Computed values

Compound, Space group, System, Method, Remark, Result
Ta-Ru-Rh-Al compound TaRu2RhAl2, P4mm, -, LDA, -, computed band gap 0.0 eV
ZrMn2Zn3, P4/mmm, "-3% biaxial strain in the (001) plane, other dimensions held", N12, -, net moment 0.0 μB per atom
NiV2Se6, C2/m, -, HSE06, -, computed band gap 0.0 eV
FeTeBr, R3m, -, LDA, not the ground state, largest spin moment on one atom 2.358 μB
Hf4Ni3Zn, P4/mmm, -, r²SCAN, -, elastic constant C33 197.0 GPa; elastic constant C44 47.16 GPa; Poisson's ratio (Hill average) 0.357; longitudinal speed of sound in a polycrystal 4.182 km/s; transverse speed of sound in a polycrystal 1.974 km/s; elastic Debye temperature 261.1 K
lithium magnesium iron oxide (LiMgFeO3), Imm2, uniaxial strain ∥ [001]: -0.75%, r²SCAN, -, mean electron mass 3.17 electron masses
CaPd6Bi, Amm2, -, HSE06, doubtful: it includes the strain energy of another functional's geometry, energy relative to the P4/mmm order -7.323 meV/atom
iron antimonate, I4_1md, -, HSE06, -, computed band gap 2.9 eV
tantalum platinum aluminum germanide (TaPt2Al2Ge), I4/mmm, -, r²SCAN, -, energy of formation -0.5 eV per atom
beryllium copper gallium selenide (BeCuGaSe3), Cc, -, PBE0, -, computed band gap 2.8 eV
lanthanum nickel sulfide (LaNi2S4), I4_1/a, ISPIN = 1, r²SCAN, -, volume 19 Å³ per atom
iron aluminum silicide (Fe14AlSi), Cmmm, -, PBEsol, -, density of states within about 0.4 eV of the Fermi level 0.998 states/eV per atom; spin polarisation near the Fermi level 14.00 %; shear modulus (Hill average) 99.29 GPa; Young's modulus (Hill average) 253.7 GPa; largest spin moment on one atom 2.311 μB; Poisson's ratio (Hill average) 0.278